First-principles data

Task: estimate the r2SCAN meta-GGA result for v_Se× in CsLiO4Se [F-43m] (56-atom host supercell) (remark: doubtful: the cell's symmetry or starting geometry may have kept it from a lower structure).
Answer: total magnetic moment per cell 6 μB and maximum site-projected spin moment 1.417 μB

Q: What does HSE06 hybrid DFT give for a neutral Ga vacancy (site 4 of 7) in Ga7PAs6 [Cm] (42-atom cell)?
A: The theoretical largest eigenvalue gap in the neighborhood of the Fermi level is 1.276 eV and the theoretical energy gap between occupied and unoccupied states is 0.000 eV.

Q: What does r2SCAN meta-GGA give for Ge_As in AsMn2V [Fm-3m] (substituted fraction x = 1/8)?
A: The substitutional energy is -0.3 eV.

Task: estimate the DFT-LDA result for Mo_i× in As3K2Mo3 [P-6m2] (32-atom host supercell).
Answer: DOS near EF (about ±0.4 eV) 0.480 states/eV per atom

Q: What does HISS give for Ca2BiF [P21/c]?
A: The theoretical minimum direct energy gap is 1.752 eV and the mh* (harmonic average over directions) is 0.313 m0.

Q: What does DFT (PBEsol) give for a slab cut parallel to the (110) plane of NbPt2 (thickness: approx. 10 Å)?
A: The unit-cell edge length a is 4.778 Å, the unit-cell edge length b is 8.381 Å, the average nearest-neighbour interatomic distance is 2.679 Å and the thickness between the outermost atoms is 7.033 Å.

Task: estimate the optPBE-vdW result for Hg_Na in Na2S6Sn2Zn [Fdd2] (substituted fraction x = 1/8) (remark: doubtful: it includes the strain energy of another functional's geometry).
Answer: substitutional energy 3.0 eV

Task: estimate the rVV10 result for an isolated sheet of HgINO3 [Pnma] (2 monolayers).
Answer: cleavage energy 0.3 J m-2

Task: estimate the r2SCAN+D3(BJ) result for Li_i× in ordered Cs1.5Na1.5As [R-3m] (32-atom cell, chemical potentials of the pure elements).
Answer: formation energy 0.4 eV

Q: What does DFT (PBEsol) give for the (110) surface of Ag2GeTe3 [Cmc21] (6.6 Å film)?
A: The EA is 4.4 eV.

Experiment gives Cr (Im-3m) a mean surface energy of 2.3 J/m² (solid at melting point).
Q: What does HSE06 hybrid DFT give for the (001) surface of Cr [Pm-3n] (6.2 Å film) (remark: doubtful: it includes the strain energy of another functional's geometry)?
A: The surface formation energy is 4.1 J m-2.

Q: What does HSE06 hybrid DFT give for Zr_Hf in HfMg2O6Sn [R3] (substituted fraction x = 1/4)?
A: The substitutional energy is 0.2 eV.

Task: estimate the PET-OMAD-S (machine-learned potential) result for a neutral C vacancy (site 3 of 4) in Hf2ZrC3 [P-3m1] (36-atom cell, from the pure elements).
Answer: formation energy 1.2 eV

Q: What does r2SCAN meta-GGA give for Pt8Sn (001) [I4/mmm] (t_film = 7.9 Å)?
A: The average nearest-neighbour interatomic distance is 2.744 Å, the separation of the film's two opposite outermost atomic planes is 6.460 Å and the minimum distance between any two atoms is 2.725 Å.

Q: What does r2SCAN+rVV10 give for Ta_Hf in HfMg2Rh4Zr [P4/mmm] (substituted fraction x = 1/4)?
A: The DOS near EF (about ±0.4 eV) is 0.331 states/eV per atom.

Task: estimate the PET-OMat-S+D3(BJ) (machine-learned potential) result for v_Na× (site 2 of 2) in Br6KNa2Sc [R3] (40-atom cell, chemical potentials of the pure elements).
Answer: formation energy 3.2 eV

Q: What does HSE12+SOC give for Br2ClInSr (010) [P2_1/m] (t_film = 11.8 Å)?
A: The theoretical minimum direct energy gap is 4.394 eV.

Q: What does r2SCAN+D4+SOC give for BrSbSr2 (101) [I4_1/amd] (t_film = 17.5 Å)?
A: The surface formation energy is 0.5 J m-2.

Q: What does HISS give for Ba3C3N3Rh (0001) [P6_3/m] (t_film = 5.7 Å)?
A: The theoretical minimum direct energy gap is 0.762 eV.

Measurements on undoped MgO3Ti (R-3) find a band gap of 3.7 eV (298 K).
Q: What does HSE06 hybrid DFT give for Si_Mg in geikielite (MgO3Ti) [R-3] (substituted fraction x = 1/8)?
A: The theoretical largest eigenvalue gap in the neighborhood of the Fermi level is 3.836 eV, the theoretical energy gap between occupied and unoccupied states is 0.211 eV, the total magnetic moment per cell is 2 μB and the maximum site-projected spin moment is 0.373 μB.

Q: What does r2SCAN meta-GGA give for v_Nb× in Hf3N8Nb2Zr3 [C2/m] (48-atom host supercell)?
A: The mean radial shift ⟨Δr⟩ of the defect's first neighbours (negative if inward) is 0.020 Å and the largest host-atom relaxation distance is 0.103 Å.

Q: What does r2SCAN meta-GGA give for Zr substituting for Nb in Sr2InNbO6 [P21/c] (1 in 4)?
A: The total magnetic moment per cell is 1 μB and the maximum site-projected spin moment is 0.105 μB.

Q: What does rVV10 give for a sheet of PtV2S6 [C2/m] (1 layer)?
A: The E_vac − EF is 5.7 eV.

Q: What does HSE06 hybrid DFT give for ordered AlAs0.5Sb0.5 (11-20) [P3m1] (t_film = 10.4 Å)?
A: The ionization potential is 5.4 eV.